First-principles data

Task: estimate the DFT (PBEsol) result for the (1 0 1) face of Ta2Ru3Al (P4/mmm, tetragonal) (5.9 Å film).
Answer: surface energy 3.20 J/m²

Q: What does MS-PBEl give for the (0 0 1) face of WCr (P4/nmm, tetragonal) (6.0 Å film) (remark: doubtful: it includes the strain energy of another functional's geometry)?
A: The surface energy is 3.97 J/m².

Q: What does DFT-LDA give for the (101) surface of NbPt3Al2 (P4/mmm) (10.9 Å film) (remark: doubtful: it includes the strain energy of another functional's geometry)?
A: The surface energy is 2.26 J/m².

Task: estimate the LDA (VWN) result for the (110) surface of Sc2TiAs3 (I4/mmm) (10.6 Å film) (remark: doubtful: it includes the strain energy of another functional's geometry).
Answer: surface energy 0.83 J/m²

Task: estimate the r2SCAN+rVV10 result for the (1 0 0) face of MnPdNiGa (I-4m2, tetragonal) (9.5 Å film).
Answer: surface energy 1.96 J/m²

Q: What does r2SCAN meta-GGA give for the (10-10) face of NbNi3 (P63/mmc, hexagonal) (8.8 Å film)?
A: The surface energy is 2.41 J/m².

Q: What does HSE06 hybrid DFT give for the (1 0 1) face of Nb4WGe3 (I4/mcm, tetragonal) (11.4 Å film) (remark: doubtful: it includes the strain energy of another functional's geometry)?
A: The surface energy is 2.07 J/m².

Q: What does r2SCAN+SOC give for the (1 0 0) face of Ni6SnTe2 (I4mm, tetragonal) (7.5 Å film) (remark: doubtful: it includes the strain energy of another functional's geometry)?
A: The surface energy is 1.16 J/m².

Q: What does OFR2 give for the (0 1 0) face of Y2Rh2Zn (Immm, orthorhombic) (11.6 Å film) (remark: doubtful: it includes the strain energy of another functional's geometry)?
A: The surface energy is 1.54 J/m².

Q: What does r2SCAN+SOC give for the (001) surface of Ta3Nb8 (C2/m) (6.2 Å film) (remark: doubtful: it includes the strain energy of another functional's geometry)?
A: The surface energy is 2.71 J/m².

Task: estimate the r2SCAN+rVV10 result for the (110) surface of SrGaP (Pnma) (7.7 Å film).
Answer: surface energy 0.96 J/m²

Task: estimate the HSE06 hybrid DFT result for the (001) surface of CdTe (Pnma) (11.5 Å film).
Answer: surface energy 0.09 J/m²

Task: estimate the HSE06 hybrid DFT result for the (0 1 0) face of InAl2P3 (Cc, monoclinic) (17.8 Å film).
Answer: surface energy 0.84 J/m²

Q: What does DFT (PBEsol) give for the (1 1 0) face of V5Cr3 (P4/mmm, tetragonal) (8.2 Å film)?
A: The surface energy is 3.01 J/m².

Task: estimate the HSE06 hybrid DFT result for the (100) surface of HfFeNiSi2 (I-4m2) (3.7 Å film) (remark: doubtful: it includes the strain energy of another functional's geometry).
Answer: surface energy 2.34 J/m²

Q: What does r2SCAN meta-GGA give for the (11-20) face of Ti4CP2N (P-3m1, trigonal) (4.7 Å film)?
A: The surface energy is 2.24 J/m².

Task: estimate the OFR2 result for the (110) surface of Mg2Sc3Cu (P4/mmm) (9.2 Å film) (remark: doubtful: it includes the strain energy of another functional's geometry).
Answer: surface energy 1.20 J/m²

Q: What does PET-OMAD-S (machine-learned potential) give for the (110) surface of TiTa2NbC4 (P4mm) (6.6 Å film)?
A: The surface energy is 1.73 J/m².

Q: What does r2SCAN meta-GGA give for the (1 0 0) face of Pt4CuGa (C2/m, monoclinic) (22.0 Å film)?
A: The surface energy is 1.78 J/m².

Task: estimate the HSE06 hybrid DFT result for the (1 1 0) face of Tl2Cu2SnSe4 (Fmm2, orthorhombic) (16.0 Å film) (remark: doubtful: the cells may differ in a second way, such as a distortion that only some of them made, so their differences needn't come from the stated change).
Answer: surface energy 0.09 J/m²

Q: What does r2SCAN meta-GGA give for the (11-20) face of LaHfSbO6 (P312, trigonal) (10.8 Å film)?
A: The surface energy is 1.38 J/m².

Q: What does mBEEF give for the (1 0 0) face of Ag2S3 (Fdd2, orthorhombic) (15.0 Å film) (remark: doubtful: it includes the strain energy of another functional's geometry)?
A: The surface energy is 0.47 J/m².

Task: estimate the r2SCAN meta-GGA result for the (11-20) face of K6O2Se (P-31m, trigonal) (6.9 Å film).
Answer: surface energy 0.25 J/m²

Q: What does vdW-DF2 give for the (11-20) face of Zr4C2SbS (P-6m2, hexagonal) (5.1 Å film) (remark: doubtful: it includes the strain energy of another functional's geometry)?
A: The surface energy is 1.61 J/m².